First-principles data

## solid C16H48SeSi8 (SMILES C[Si](C)(C)[Si]1([Si](C)(C)C)[Se][Si]([Si](C)(C)C)([Si](C)(C)C)[Si](C)(C)[Si]1(C)C), molecular crystal, space group P2/c, 2 formula units per primitive cell
rev-vdW-DF2 results
mean r(Se–Si): 2.361 Å
mean r(Si–C): 1.891 Å
mean Si-Si bond length: 2.359 Å
shortest intermolecular d(C···H): 2.86 Å
smallest intermolecular H–H separation: 2.32 Å
smallest intermolecular C–C separation: 3.69 Å